HfTi₂CN₂ [Imm2], (010) face, 6.5 Å thin film by GGA-PBEsol => surface energy 1.66 J m-2
tantalum oxide (Ta₂O₅) [Pmmn], (010) face, 6.5 Å thin film by GGA-PBEsol => surface energy 0.77 J m-2
Nb2RhGa [Pmmm], (110) surface, 11.6 Å film by GGA-PBEsol => surface energy 2.01 J m-2
Ag-Cu-Ni-Sn compound AgCuNiSn [Pmn2₁], (100) face, 8.9 Å thin film by MACE-MPA-0 (machine-learned potential) => surface energy 0.81 J m-2
FeSi-type GaPt, (110) face, 3.5 Å thin film by GGA-PBE (remark: doubtful: it includes the strain energy of another functional's geometry) => surface energy 1.06 J m-2
L12 NiFe₃, (111) face, 4.0 Å thin film by GGA-PBE (remark: doubtful: it includes the strain energy of another functional's geometry) => surface energy 2.10 J m-2
strontium palladium arsenide (SrPd₂As₂) [I4/mmm], (100) face, 4.4 Å thin film by optB88-vdW => surface energy 0.81 J m-2
beta-AlGaO₃ [C2/m], (001) face, 22.4 Å thin film by GGA-PBE => surface energy 1.94 J m-2